First-principles data

| Crystal | Method | Shortest adsorbate-to-substrate Mo–Si bond distance [Å] | Shortest Mo-Mo bond length at the adsorbate/surface interface [Å] | Shortest adsorbate-to-substrate C–Si bond distance [Å] | max. Mo-C bond length (adsorbate) [Å] | Longest C–C bond in the adsorbed species [Å] |
|---|---|---|---|---|---|---|
| Mo(cyclo[CCHCHCHCHCH]) adsorbed on Si-terminated hexagonal MoSi2(10-11) | rev-vdW-DF2 | 2.50 | 2.85 | 1.89 | 2.36 | 1.45 |